hexagonal Cr₂AlC(0001) contact to hexagonal BaAgP(10-10); r2SCAN+rVV10 with HSE06 band edges (remark: this method failed a lab check: a barrier's change between two metals on one substrate); electron barrier 0.60 eV; hole barrier 0.13 eV
tetragonal CdSnAs₂(100)/cubic CdSe(100) heterointerface, coincidence cell 3; HSE (remark: not checked against measurements); valence offset (film less substrate) 0.66 eV; conduction offset (film less substrate) -0.54 eV